Q: What does r²SCAN give for TiIr2Pt in P4/mmm?
A: The unscreened Drude plasma energy is 5.40 eV, the minimum unscreened plasma energy over polarizations is 4.98 eV, the αs (opaque sample) is 39 %, the luminous transmittance T_lum for a 10 nm thin film is 7 %, the width of the hyperbolic frequency range is 0.00 eV and the interband ε2 averaged over 800–2500 nm is 24.

Q: What does r²SCAN give for BaZn₉Al₂ in #141?
A: The unscreened Drude plasma energy is 4.28 eV, the minimum unscreened plasma energy over polarizations is 3.86 eV, the lowest bulk plasmon energy is 11.72 eV, the plasmonic figure of merit −ε′/ε″ at 633 nm is 0.55, the αs (opaque sample) is 27 % and the luminous transmittance T_lum for a 10 nm thin film is 12 %.

Q: What does r2SCAN+rVV10 give for SrCaLa2S4 in P2/m?
A: The unscreened Drude plasma energy is 3.90 eV, the minimum unscreened plasma energy over polarizations is 3.39 eV, the lowest bulk plasmon energy is 1.75 eV, the transparency window width above the plasmon energy is 0.00 eV, the αs (opaque sample) is 57 % and the luminous transmittance T_lum for a 10 nm thin film is 81 %.

Task: estimate the r²SCAN result for MgRhCuAu in F-43m.
Answer: unscreened Drude plasma energy 5.14 eV, plasmonic figure of merit −ε′/ε″ at 633 nm 0.38, αs (opaque sample) 39 %, luminous transmittance T_lum for a 10 nm thin film 29 % and interband ε2 averaged over 800–2500 nm 31

Task: estimate the r²SCAN result for Ba3Sr2Al5Sn in P-6m2.
Answer: unscreened Drude plasma energy 2.39 eV, minimum unscreened plasma energy over polarizations 2.13 eV, lowest bulk plasmon energy 10.63 eV, αs (opaque sample) 49 %, luminous transmittance T_lum for a 10 nm thin film 24 % and width of the hyperbolic frequency range 0.00 eV

Q: What does r²SCAN give for Pd₅Sb₂Se₂ in #12?
A: The unscreened Drude plasma energy is 3.47 eV, the minimum unscreened plasma energy over polarizations is 2.84 eV, the lowest bulk plasmon energy is 13.79 eV, the plasmonic figure of merit −ε′/ε″ at 633 nm is 0.55, the αs (opaque sample) is 36 % and the luminous transmittance T_lum for a 10 nm thin film is 28 %.

Q: What does r²SCAN give for CaNi₂In₅ in #71?
A: The unscreened Drude plasma energy is 4.56 eV, the minimum unscreened plasma energy over polarizations is 4.14 eV, the lowest bulk plasmon energy is 11.83 eV, the plasmonic figure of merit −ε′/ε″ at 633 nm is 0.28, the αs (opaque sample) is 38 % and the luminous transmittance T_lum for a 10 nm thin film is 24 %.

Task: estimate the r²SCAN result for Mg₃Ir₂Ga in #227.
Answer: unscreened Drude plasma energy 3.02 eV, lowest bulk plasmon energy 17.94 eV, plasmonic figure of merit −ε′/ε″ at 633 nm 0.05, αs (opaque sample) 43 %, luminous transmittance T_lum for a 10 nm thin film 25 % and interband ε2 averaged over 800–2500 nm 33

Q: What does r²SCAN give for Ca₂RhAu in #123?
A: The unscreened Drude plasma energy is 4.22 eV, the minimum unscreened plasma energy over polarizations is 4.02 eV, the lowest bulk plasmon energy is 11.00 eV, the plasmonic figure of merit −ε′/ε″ at 633 nm is 0.97, the αs (opaque sample) is 34 % and the luminous transmittance T_lum for a 10 nm thin film is 37 %.

Task: estimate the r²SCAN result for La₁₂MgNi₆ in #204.
Answer: unscreened Drude plasma energy 2.23 eV, lowest bulk plasmon energy 10.59 eV, plasmonic figure of merit −ε′/ε″ at 633 nm 0.39, αs (opaque sample) 37 %, luminous transmittance T_lum for a 10 nm thin film 27 % and interband ε2 averaged over 800–2500 nm 50

Q: What does r²SCAN give for CsCl-type LaZn in #221?
A: The unscreened Drude plasma energy is 4.76 eV, the lowest bulk plasmon energy is 9.92 eV, the plasmonic figure of merit −ε′/ε″ at 633 nm is 0.17, the αs (opaque sample) is 37 %, the luminous transmittance T_lum for a 10 nm thin film is 20 % and the interband ε2 averaged over 800–2500 nm is 29.

Q: What does r²SCAN give for NpSiH in #63?
A: The unscreened Drude plasma energy is 2.35 eV, the minimum unscreened plasma energy over polarizations is 1.87 eV, the lowest bulk plasmon energy is 15.80 eV, the αs (opaque sample) is 51 %, the luminous transmittance T_lum for a 10 nm thin film is 32 % and the width of the hyperbolic frequency range is 0.00 eV.

Task: estimate the r²SCAN result for Ba₂PdPtIn₄ in #38.
Answer: unscreened Drude plasma energy 3.74 eV, minimum unscreened plasma energy over polarizations 3.54 eV, lowest bulk plasmon energy 10.67 eV, plasmonic figure of merit −ε′/ε″ at 633 nm 0.21, αs (opaque sample) 42 % and luminous transmittance T_lum for a 10 nm thin film 32 %

Q: What does r²SCAN give for La₃ZnIn₂ in #164?
A: The unscreened Drude plasma energy is 2.63 eV, the lowest bulk plasmon energy is 11.52 eV, the plasmonic figure of merit −ε′/ε″ at 633 nm is 0.07, the αs (opaque sample) is 41 %, the luminous transmittance T_lum for a 10 nm thin film is 20 % and the width of the hyperbolic frequency range is 0.00 eV.

Task: estimate the r²SCAN result for Ni₆Be₅B in #65.
Answer: unscreened Drude plasma energy 6.35 eV, minimum unscreened plasma energy over polarizations 6.17 eV, lowest bulk plasmon energy 17.79 eV, plasmonic figure of merit −ε′/ε″ at 633 nm 0.28, αs (opaque sample) 34 % and luminous transmittance T_lum for a 10 nm thin film 30 %

Task: estimate the r²SCAN result for ZrCuGeAs in P4/nmm.
Answer: unscreened Drude plasma energy 4.90 eV, minimum unscreened plasma energy over polarizations 3.32 eV, lowest bulk plasmon energy 17.85 eV, plasmonic figure of merit −ε′/ε″ at 633 nm 0.03, αs (opaque sample) 39 % and luminous transmittance T_lum for a 10 nm thin film 20 %

Task: estimate the r²SCAN result for La₄Au₃Ga in #25.
Answer: unscreened Drude plasma energy 3.17 eV, minimum unscreened plasma energy over polarizations 2.19 eV, lowest bulk plasmon energy 12.02 eV, plasmonic figure of merit −ε′/ε″ at 633 nm 0.44, αs (opaque sample) 39 % and luminous transmittance T_lum for a 10 nm thin film 34 %

Task: estimate the r2SCAN+U result for Cu₃V₄O₁₂ in #204.
Answer: unscreened Drude plasma energy 1.96 eV, αs (opaque sample) 67 %, luminous transmittance T_lum for a 10 nm thin film 41 % and interband ε2 averaged over 800–2500 nm 7.9

Q: What does r²SCAN give for Hf₂IrPt₅ in #55?
A: The unscreened Drude plasma energy is 3.26 eV, the minimum unscreened plasma energy over polarizations is 3.04 eV, the lowest bulk plasmon energy is 13.57 eV, the αs (opaque sample) is 47 %, the luminous transmittance T_lum for a 10 nm thin film is 19 % and the width of the hyperbolic frequency range is 0.00 eV.

Task: estimate the r²SCAN result for LuPdGa₂ in #63.
Answer: unscreened Drude plasma energy 4.70 eV, minimum unscreened plasma energy over polarizations 4.56 eV, lowest bulk plasmon energy 14.42 eV, plasmonic figure of merit −ε′/ε″ at 633 nm 0.15, αs (opaque sample) 42 % and luminous transmittance T_lum for a 10 nm thin film 25 %

Task: estimate the r²SCAN result for Mg5Sb4 in Cmce.
Answer: unscreened Drude plasma energy 1.66 eV, minimum unscreened plasma energy over polarizations 1.26 eV, lowest bulk plasmon energy 14.22 eV, αs (opaque sample) 54 %, luminous transmittance T_lum for a 10 nm thin film 22 % and width of the hyperbolic frequency range 0.00 eV

Task: estimate the r²SCAN result for TiCoB in P-62m.
Answer: unscreened Drude plasma energy 3.66 eV, minimum unscreened plasma energy over polarizations 1.11 eV, lowest bulk plasmon energy 13.88 eV, αs (opaque sample) 42 %, luminous transmittance T_lum for a 10 nm thin film 16 % and width of the hyperbolic frequency range 0.35 eV

Q: What does r²SCAN give for TaRu in #51?
A: The unscreened Drude plasma energy is 4.13 eV, the minimum unscreened plasma energy over polarizations is 2.35 eV, the lowest bulk plasmon energy is 15.82 eV, the αs (opaque sample) is 42 %, the luminous transmittance T_lum for a 10 nm thin film is 16 % and the width of the hyperbolic frequency range is 0.00 eV.

Q: What does r²SCAN give for La₂Rh₃PdGa₄ in #115?
A: The unscreened Drude plasma energy is 3.96 eV, the minimum unscreened plasma energy over polarizations is 2.88 eV, the lowest bulk plasmon energy is 13.08 eV, the αs (opaque sample) is 38 %, the luminous transmittance T_lum for a 10 nm thin film is 25 % and the width of the hyperbolic frequency range is 0.00 eV.